LDA on r2SCAN+rVV10 geometries run on slab model of the orthorhombic Pca21 Hf₀.₅Zr₀.₅O₂ (101) surface (free-standing, 12 cation layers), Ps along c, interleaved Hf and Zr atomic layers, each surface carrying 3 H₂O and the positive one donating 1 H⁺ to the negative one, counts per 37 Å² cell (remark: not checked against measurements) finished: surface energy (mean of both faces, relative to the crystal and free H2O at 0 K) = -0.4 J/m2, energy relative to the bulk monoclinic (P21/c) phase and free H2O at 0 K = -39.9 meV per cation, energy of the crystal that it was cut from relative to the bulk monoclinic (P21/c) phase = 43.3 meV per cation, energy change from the bare film (per cell, taking up H2O, negative if favorable) = -12.009 eV
r2SCAN on r2SCAN+rVV10 geometries run on slab model of the orthorhombic Pca21 ZrO₂ (110) surface (free-standing, 8 cation layers), polar c axis, coverage of 1 NH₃ per 37 Å² on each face (remark: not checked against measurements) finished: surface energy (mean of both faces, relative to the crystal and free NH3 at 0 K) = 1.1 J/m2, energy relative to the bulk monoclinic (P21/c) phase and free NH3 at 0 K = 356.0 meV per cation, energy of the crystal that it was cut from relative to the bulk monoclinic (P21/c) phase = 50.0 meV per cation, energy change from the bare film (per NH3 taken up, negative if favorable) = -1.388 eV